When a Ta atom occupying a Hf lattice site (Ta_Hf) in HfO₂ (Pca2₁) (charge -2, spin 1/2, about C1 symmetry, nucleus: Hf with 7 O at 2.07 to 2.21 Å, 3.51 Å from the atom with the most spin) is calculated with PBEsol on HSE06 geometries (remark: hardly checked against measurements for such a metal; this charge is never the stable one; the electron may be partly the host's own; the isotropic part lacks core polarization), the isotropic component of the ¹⁷⁷Hf hyperfine tensor is 6.46 MHz and the axial part (A∥ − A_iso)/2 of the ¹⁷⁷Hf hyperfine tensor is -0.32 MHz.